- wurtzite ZnO (space group P63mc), S on O's site next to a vacancy of O, charge +1, spin 1/2, about Cs symmetry, nucleus: Zn with 2 O at 1.93 Å and 1 S at 2.24 Å, with the most spin: HSE06 hybrid DFT (remark: this charge is never the stable one; the isotropic part lacks core polarization) principal ⁶⁷Zn hyperfine value (smallest in size) 90.9 MHz, principal ⁶⁷Zn hyperfine value (middle in size) 91.2 MHz, principal ⁶⁷Zn hyperfine value (largest in size) 116 MHz